Simulation summary

Crystal, Symmetry, Theory, Remark, Energy of mixing from BaLa2O4 and BaLa2S4 in the Fd-3m structure [meV/atom]
rhombohedral Ba₂La₄SO₇, No. 160, r²SCAN, doubtful: the cell and its end members may not have kept one structure, 23.69